- orthorhombic ordered Hf₀.₅Ti₀.₅Zn₂ in No. 47: r2SCAN density of states at the Fermi level 0.65 per eV per atom
- trigonal FrRbAg₂Po₂ in No. 164: r²SCAN+rVV10 shortest Ag–Po bond length 2.86 Å, shortest Rb–Ag bond length 3.80 Å, shortest Fr–Po bond length 4.04 Å
- CsO3 in P21/c: r2SCAN B/G ratio 2.26, longitudinal elastic wave velocity (v_l) 2.62 km s⁻¹, transverse acoustic velocity 1.38 km s⁻¹, mean acoustic wave velocity 1.55 km s⁻¹, Debye temperature T_D 168 K, minimum lattice thermal conductivity 0.40 W/mK
- monoclinic Ag₂Cu₂AsO₆ in No. 12: r2SCAN elastic shear modulus 31.0 GPa, tensile modulus 83.0 GPa, ν 0.34, density 6.26 g/cm³, bulk modulus under hydrostatic loading 62.6 GPa, universal anisotropic index 16
- monoclinic trilithium tantalate in No. 13: r2SCAN average QTAIM atomic volume of Li 3.0 Å^3, average QTAIM atomic volume of Ta 9.0 Å^3, average QTAIM atomic volume of O 14.1 Å^3
- tetragonal Ba₂Zn₄Ga₃Ge in No. 115: r2SCAN Ba 5d PDOS at E_F (states/eV/Ba atom) 0.59, Zn 3d PDOS at E_F (states/eV/Zn atom) 0.017, Ga 4s PDOS at E_F (states/eV/Ga atom) 0.062, Ga 4p PDOS at E_F (states/eV/Ga atom) 0.62, Ge 4s PDOS at E_F (states/eV/Ge atom) 0.047, Ge 4p PDOS at E_F (states/eV/Ge atom) 0.58
- tetragonal TiZnSb in No. 129: r2SCAN ρλ product along the least favorable axis 30.3 ×10⁻¹⁶ Ω m², degree of transport spin polarisation -15 %
- wurtzite AlSb in P63mc: r²SCAN+rVV10 elastic stiffness constant C11 104 GPa, elastic stiffness constant C12 39.0 GPa, elastic stiffness constant C13 27.2 GPa, elastic stiffness constant C33 121 GPa, elastic stiffness constant C44 25.1 GPa